Ga DB (As_2O back-bonded) near Al2O3/GaAs(001) with Ga termination, 0.8 Å into the GaAs from interface 1, the upper cation-terminated (001) face of GaAs against Al2O3, total charge -1, reaction: Ga-H + H in a bond of the channel → bare Ga + H2
functional: DFT-HSE06
remark: one path at one site in one model; the H2 is bound to the site; an end point may not be fully relaxed; not checked against measurements
energy of the transition state relative to the neutral dangling bond alone, H2 in the gas and an electron at the conduction edge of GaAs: 0.49 eV
energy of the final state relative to the neutral dangling bond alone, H2 in the gas and an electron at the conduction edge of GaAs: 0.37 eV